Simulation summary

- ZrO$_2$ + 3.12 at.% In + 3.12 at.% Ta (cation basis), orthorhombic Pbca, antipolar, zero pressure, one Zr$_{30}$InTaO$_{64}$ SQS: r2SCAN+rVV10 (remark: not checked against measurements) smallest of the three pseudocubic lattice parameters 5.029 Å, length of the middle pseudocubic axis 5.082 Å, long-axis lattice parameter of the pseudocubic cell 5.256 Å
- monoclinic (P21/c) Hf0.5Zr0.5O2 with La on 6.25% of the cation sites and compensating vacancies on 1.56% of the O sites, stress-free, one quasi-random Hf15Zr15La2O63 cell: r2SCAN+rVV10 (remark: not checked against measurements) smallest of the three pseudocubic lattice parameters 5.127 Å, length of the middle pseudocubic axis 5.251 Å, long-axis lattice parameter of the pseudocubic cell 5.280 Å
- ZrO$_2$:Ti (Pca2₁, Ti on 6.25% of cation sites), film constrained in plane to the (111) net of the polar phase, biaxially strained by -2%, own lowest-energy orientation, alloy modeled by one Zr$_{30}$Ti$_2$O$_{64}$ SQS: DFT (LDA) (remark: not checked against measurements) smallest of the three pseudocubic lattice parameters 4.964 Å, length of the middle pseudocubic axis 4.973 Å, long-axis lattice parameter of the pseudocubic cell 5.156 Å
- polar orthorhombic (Pca21) Hf0.5Zr0.5O2 with Y on 6.25% of the cation sites and compensating vacancies on 1.56% of the O sites, clamped to the polar phase's (111) plane at +3% biaxial strain, in its own lowest orientation, one quasi-random Hf15Zr15Y2O63 cell: DFT (LDA) (remark: not checked against measurements) smallest of the three pseudocubic lattice parameters 5.078 Å, length of the middle pseudocubic axis 5.089 Å, long-axis lattice parameter of the pseudocubic cell 5.260 Å
- Ce-doped antipolar orthorhombic HfO$_2$ (Pbca, 12.5% cation substitution, dopants filling neighboring cation planes one after another, planes normal to the polar-phase b axis), Hf$_{28}$Ce$_4$O$_{64}$ supercell, zero stress: r2SCAN+rVV10 smallest of the three pseudocubic lattice parameters 5.057 Å, length of the middle pseudocubic axis 5.101 Å, long-axis lattice parameter of the pseudocubic cell 5.255 Å
- antipolar orthorhombic (Pbca) Hf0.5Zr0.5O2 with Y on 6.25% of the cation sites, Gd on 6.25% of the cation sites and compensating vacancies on 3.12% of the O sites, stress-free, one quasi-random Hf14Zr14Y2Gd2O62 cell: DFT-r2SCAN (remark: not checked against measurements) smallest of the three pseudocubic lattice parameters 5.081 Å, length of the middle pseudocubic axis 5.144 Å, long-axis lattice parameter of the pseudocubic cell 5.272 Å
- polar orthorhombic (Pca21) ZrO2 with Y on 6.25% of the cation sites and compensating vacancies on 1.56% of the O sites, clamped to the polar phase's (111) plane at -2% biaxial strain, in its own lowest orientation, one quasi-random Zr30Y2O63 cell: DFT-r2SCAN (remark: not checked against measurements) smallest of the three pseudocubic lattice parameters 5.065 Å, length of the middle pseudocubic axis 5.097 Å, long-axis lattice parameter of the pseudocubic cell 5.246 Å
- monoclinic P21/c HfO$_2$ with 18.8% cation-site Y doping and 4.69% of O sites vacant for charge compensation, zero pressure, one Hf$_{26}$Y$_6$O$_{61}$ SQS: DFT (LDA) smallest of the three pseudocubic lattice parameters 5.126 Å, length of the middle pseudocubic axis 5.156 Å, long-axis lattice parameter of the pseudocubic cell 5.259 Å
- Ge/Ti co-substituted Hf$_{0.5}$Zr$_{0.5}$O$_2$ (monoclinic, P21/c) with cation fractions of 6.25% and 6.25%, respectively, zero pressure, one Hf$_{14}$Zr$_{14}$Ge$_2$Ti$_2$O$_{64}$ SQS: DFT-PBEsol (remark: not checked against measurements) smallest of the three pseudocubic lattice parameters 5.077 Å, length of the middle pseudocubic axis 5.130 Å, long-axis lattice parameter of the pseudocubic cell 5.291 Å
- monoclinic P21/c ZrO$_2$ with 6.25% cation-site Sc doping and 1.56% of O sites vacant for charge compensation, film constrained in plane to the (001) net of the polar phase, biaxially strained by -1%, own lowest-energy orientation, alloy modeled by one Zr$_{30}$Sc$_2$O$_{63}$ SQS: DFT-r2SCAN (remark: not checked against measurements) smallest of the three pseudocubic lattice parameters 5.020 Å, length of the middle pseudocubic axis 5.223 Å, long-axis lattice parameter of the pseudocubic cell 5.354 Å
- monoclinic P21/c ZrO$_2$ with 6.25% cation-site Er doping and 1.56% of O sites vacant for charge compensation, film constrained in plane to the (001) net of the polar phase, biaxially strained by 0%, own lowest-energy orientation, alloy modeled by one Zr$_{30}$Er$_2$O$_{63}$ SQS: DFT-PBEsol (remark: not checked against measurements) smallest of the three pseudocubic lattice parameters 5.064 Å, length of the middle pseudocubic axis 5.265 Å, long-axis lattice parameter of the pseudocubic cell 5.311 Å
- La/Nb co-substituted Hf$_{0.5}$Zr$_{0.5}$O$_2$ (monoclinic, P21/c) with cation fractions of 12.5% and 12.5%, respectively, zero pressure, one Hf$_{12}$Zr$_{12}$La$_4$Nb$_4$O$_{64}$ SQS: DFT-r2SCAN (remark: not checked against measurements) smallest of the three pseudocubic lattice parameters 5.201 Å, length of the middle pseudocubic axis 5.229 Å, long-axis lattice parameter of the pseudocubic cell 5.424 Å